Computed values

Crystal	Space group	Theory	Enthalpy of formation [eV atom⁻¹]
InAg2Br8	C2/m	r²SCAN+rVV10	-0.4
Cu4Sc3Ge2Si2	Immm	r²SCAN	-0.7
In3Zr5B	P6_3/mcm	r²SCAN	-0.5
ZnY4Se3	I4/mmm	r²SCAN	-1.6
BiBa4SbAt2	P2/m	r²SCAN+rVV10	-1.5
SrAu	Pnma	r²SCAN	-0.8
CuMg2P2O8	P-1	r²SCAN+U	-2.6
ScCo4Al3	P4/mmm	r²SCAN	-0.5